First-principles data

Cu2O(100) with a bridging OH density of 5.6 nm⁻², as a model of the native oxide on Cu, reaction O-H* + Ru(tmm)(CO)3 → O-Ru(CO)3(tmm·H)* (Ru(tmm)(CO)3 = tricarbonyl(trimethylenemethane)ruthenium) at a full inhibitor layer of acetylacetone (enol) (bound by Hacac + OH* → C5H7O2* + H2O; 2.8 per nm²), less one molecule per cell,, 1.43 nm² cell
functional: rev-vdW-DF2//r2SCAN+rVV10
remark: not checked against measurements
transition-state energy (relative to the separated reactants): 0.89 eV
activation barrier (from the adsorbed state): 1.41 eV
shift of the transition-state energy by the inhibitor (inhibited less uninhibited surface, each at its best site): 0.49 eV
reaction energy (from the separated reactants to the adsorbed products): 0.27 eV

gas-phase dissociative electron attachment e⁻ + Ru(MeCp)(NH2) → Ru(NH2)⁻ + MeCp
functional: ωB97M-V//ωB97X-D3(BJ)
remark: not checked against measurements; a ground state's spin is unsure; spin-contaminated
thermochemical threshold energy at 0 K: 3.64 eV

B2 nickel monoaluminide, substitutional Sb impurity at the Ni site
functional: r²SCAN
remark: not checked against measurements
relaxation volume: 16.0 Å³
slope of the formation energy with tensile biaxial strain in the (001) plane: -127 meV/%
slope of the formation energy with tensile strain under uniaxial stress along [100]: -39 meV/%

otherwise clean Si(001)-2×1, with its top three layers of Ge, reaction H* + H* → H2(g) (recombinative desorption) at neighbouring atoms of two dimers in one row (Ge-H and Ge-H), 2.36 nm² cell
functional: transition-state theory on HSE06-D3(BJ)//r2SCAN+rVV10
remark: r2SCAN+rVV10 missed its lab check on barriers; a state with two lone dangling bonds may have a lower, spin-polarized form; its electronic state is in doubt
log10 of the rate constant of crossing the barrier in s⁻¹ (400 °C): -1.0
log10 of the rate constant of crossing the barrier in s⁻¹ (600 °C): 2.5
log10 of the rate constant of crossing the barrier in s⁻¹ (800 °C): 4.7
log10 of the rate constant of crossing the barrier in s⁻¹ (1000 °C): 6.2

Cl adsorbed on clean Pd(110), coverage 1.2 nm⁻², 0.86 nm² cell
functional: r2SCAN+rVV10
remark: its electronic state is in doubt; r2SCAN+rVV10's magnetism here may be an artefact
mean Bader charge (added Cl bonded to 2 Pd): -0.46 e
mean Cl-Pd bond length (added Cl bonded to 2 Pd): 2.414 Å

gaseous Ti(OtBu), name: (tert-butoxo)titanium
functional: ωB97M-V//ωB97X-D3(BJ)
remark: a ground state's spin is unsure
Ti 4s share of the orbital emptied by vertical ionization: 83 %
Ti 3d share of the orbital emptied by vertical ionization: 11 %
share of the orbital emptied by vertical ionization that lies outside the free atoms' occupied shells: 5 %
root-mean-square radius of the orbital emptied by vertical ionization: 2.0 Å

gaseous WOI3
functional: PBE0-D3(BJ)
dipole moment: 1.51 D
HOMO energy: -6.23 eV
computed HOMO-LUMO gap: 2.39 eV
zero-point energy: 13.0 kJ/mol
standard entropy at 298 K: 431 J/(mol K)

amorphous Al2O3 on monolayer MoS2, O atom (bonded to 2 Al at 1.71 to 1.87 Å with an angle of 90°; 0.0 Å from the defect's centre; 1.3 Å into the amorphous Al2O3 from the interface) at an O dangling bond (backed by one Al) (charge -1; 1.3 Å into the amorphous Al2O3 from the interface) in a stack
functional: HSE06 ΔSCF on HSE06+D3(BJ) geometries
remark: atoms' shifts narrowly missed their lab check; one small model of the interface
core-level O 1s binding-energy shift (relative to the same atom without the defect): -3.29 eV

silicon (Si), Mo substitutional, in its lowest form at each charge
functional: HSE
relaxation volume (charge 0): 6.1 Å³
slope of the formation energy with tensile biaxial strain in the (001) plane (charge 0): -47 meV/%
slope of the formation energy with tensile strain under uniaxial stress along [110] (charge 0): -22 meV/%

polar orthorhombic (Pca21) HfO2 with Al on 6.25% of the cation sites and compensating vacancies on 1.56% of the O sites, (001) film at -1% biaxial strain, one quasi-random Hf30Al2O63 cell, single domain, axis 1 the long one and 3 along the polarization as counted from fluorite
functional: r2SCAN+rVV10
remark: not checked against measurements
piezoelectric constant d33,f of a clamped film (along its normal): -2.52 pm/V

pristine W(110), reaction Mo(PhEt)2 → C16H19Mo* + H* (by C-H scission; Mo(PhEt)2 = bis(ethylbenzene)molybdenum) at a full inhibitor layer of ethanol (bound by EtOH → C2H5O* + ½ H2; 6.7 per nm²), less one molecule per cell,, 1.48 nm² cell, gas at 10 Pa
functional: transition-state theory on rev-vdW-DF2//r2SCAN+rVV10
remark: not checked against measurements; an unconfirmed saddle; assumes that the H is carried off; the inhibitors move aside, over an unknown barrier; the reference layer relaxed to a lower form; with estimated vibrations
log10 of the net rate per site in s⁻¹, ignoring competing reactions (150 °C): -12.6
log10 of the net rate per site in s⁻¹, ignoring competing reactions (250 °C): -10.8
log10 of the net rate per site in s⁻¹, ignoring competing reactions (350 °C): -9.5

c-boron nitride, substitutional Si impurity at the B site, charge +1, atom: B with 4 N at 1.54 to 1.57 Å, 2.6 Å from the defect
functional: r2SCAN ΔSCF
remark: such values missed their lab check, which had only other elements
core-level B 1s binding-energy shift (relative to the perfect crystal): 0.85 eV
initial-state part of the B 1s shift (relative to the perfect crystal): 0.84 eV
final-state (screening) part of the B 1s shift (relative to the perfect crystal): 0.01 eV

amorphous InGaZnO4 generated with a cooling rate of 270 K/ps, O atom (bonded to 2 In, 1 Ga and 1 Zn at 1.86 to 2.42 Å), defect-free, quenched sample 7
functional: r²SCAN
remark: such values missed their lab check; a learned potential made the glass
quadrupole coupling C_Q of ¹⁷O: 3.50 MHz
field-gradient asymmetry η: 0.38

In3Ni2 (P-3m1)
functional: RPBE
remark: not checked against measurements
squared Drude plasma energy (along a): 26.9 eV²
squared Drude plasma energy (along c): 16.4 eV²

dissociation of adsorbed Al(CH3CH(CH2)CH3)2(Cp) into adsorbed Al(CH3CH(CH2)CH3)2 and adsorbed Cp on Al/Ir-terminated IrAl(110)
functional: optB88-vdW//rev-vdW-DF2
remark: the same calculation in rev-vdW-DF2 missed its lab check
activation barrier from the adsorbed reactant: 0.20 eV
energy of the transition state relative to the gas-phase reactant: -2.79 eV

one Ru atom on free-standing single-layer 1H-MoS2 with a lone substitutional Re on one Mo position, where it lands, in a periodic sheet of 81 atoms
functional: r2SCAN+rVV10
highest filled level relative to the vacuum (on the atom's side): -5.04 eV
lowest empty level relative to the vacuum (on the atom's side): -4.61 eV

splitting of chemisorbed or physisorbed Al(C2H5)2I into Al(C2H5)I* + C2H5* on aluminum-terminated θ-CuAl2(001)
functional: r2SCAN+rVV10//rev-vdW-DF2
remark: the same calculation in rev-vdW-DF2 missed its lab check
activation barrier from the adsorbed reactant: 0.25 eV
energy of the transition state relative to the gas-phase reactant: -1.40 eV

CHCHCHCHC adsorbed on Si-terminated ZrSi2(021) (axes c < a < b)
functional: rev-vdW-DF2
remark: this method missed its lab check
formation energy (against CH4(g) and H2(g)): 5.39 eV

4H-silicon carbide (P63mc), substitutional F impurity at the C site, 4H polytype, charge 0, spin 1/2, on the quasi-cubic site of C, about Cs symmetry, nucleus: Si with 3 C at 1.83 to 1.85 Å, with the most spin
functional: PBEsol on HSE06 geometries
remark: the isotropic part lacks core polarization
isotropic ²⁹Si hyperfine coupling a: -80.2 MHz
axial ²⁹Si hyperfine coupling b (A∥ = a + 2b): -45.9 MHz

amorphous indium gallium oxide with an atomic In:Ga ratio of 1:2, O atom (of a hydroxyl; neighbours In at 2.11 Å (which has 6 O), In at 2.24 Å (5 O); H at 0.976 Å; 0.98 Å from the defect) at interstitial H (charge -1; as a hydroxyl; nearest metals In at 2.6 Å, In at 2.7 Å, Ga at 2.9 Å, Ga at 3.0 Å and Ga at 3.2 Å)
functional: LAK on r2SCAN geometries
remark: such values missed their lab check; a learned potential made the glass; metals trap two of the electrons, and in HSE06 such forms are almost never as stable as charge +1; includes a lasting rearrangement of the glass; the sign means little, as η is near 1
quadrupole coupling C_Q of ¹⁷O: -5.91 MHz
field-gradient asymmetry η: 0.99

lutetium-doped wurtzite Al0.83Sc0.17N (4.17% of cation sites), stress-free, one quasi-random Al38Sc8Lu2N48 cell, uniform polarization reversal through the layered hexagonal structure
functional: r²SCAN
remark: the same calculation in r2SCAN+rVV10 missed its lab check; real films switch at far lower fields
intrinsic coercive field from the path's steepest slope (forward): 21.9 MV/cm
intrinsic coercive field from the path's steepest slope (backward): 21.9 MV/cm

gas-phase reaction e + VCl4 → VCl3 + Cl⁺ + 2e
functional: CCSD(T)//ωB97X-D3(BJ)
remark: not checked against measurements; some of this molecule's thresholds have a large triples correction
thermochemical threshold energy at 0 K: 16.10 eV

α-cristobalite SiO2 (101) with silanol number αOH = 4.9 nm⁻² (single silanols), Hf atom (in C7H11HfO2; bonded to 2 O and 5 C, and to O of the surface) of the adsorbed product of the step O-Hf(MeCp)2(OMe)* + H2O → O-Hf(MeCp)(OH)(OMe)* + MeCpH (earlier: Hf(MeCp)2Me(OMe) binds at O-H and loses Me as CH4), coverage 0.61 per nm²
functional: r2SCAN ΔSCF on r2SCAN+rVV10 geometries
remark: its lab check passed, but had no case like this; its calibration, in a metal, may not carry over; the product may have lower forms; less sure for a transition metal in a compound
core-level Hf 4f7/2 binding energy (from the vacuum level of the adsorbate-free surface, calibrated to one measured line): 22.14 eV

bixbyite In2O3 (Ia-3), Sr on In's site, S6-symmetric In site, charge -1, no free-carrier scattering, 1e20 defects/cm³
functional: r2SCAN + T-matrix and Boltzmann transport
remark: this method missed its lab check on dopants that give free carriers; the defect's scattering is probably a little low
mean phonon-defect scattering rate from the force-constant change alone (0.5 THz): 0.011 ns⁻¹
mean phonon-defect scattering rate from the force-constant change alone (1 THz): 0.20 ns⁻¹
mean phonon-defect scattering rate from the force-constant change alone (1.5 THz): 13 ns⁻¹
mean phonon-defect scattering rate from the force-constant change alone (2 THz): 28 ns⁻¹
mean phonon-defect scattering rate from the force-constant change alone (3 THz): 39 ns⁻¹
mean phonon-defect scattering rate from the force-constant change alone (4 THz): 32 ns⁻¹